At the r2SCAN with HSE06 band edges level, lutetium on the titanium site (LuTi) in Lu2Ti4O11 (C2/c) (8f position, fractional coordinates 0.03, 0.48, 0.4, synthesis conditions most favouring the defect) (remark: further charges may be stable) shows a formation energy with Fermi level at valence band top (charge +1) of 2.63 eV, a formation energy with Fermi level at valence band top (charge 0) of 2.59 eV and a formation energy with Fermi level at valence band top (charge -1) of 3.57 eV.
According to r²SCAN, a (110) slab of Hf3NbO (Pm-3m) (outermost layer HfNbO, subsurface 2 Hf) has a work function of 3.1 eV.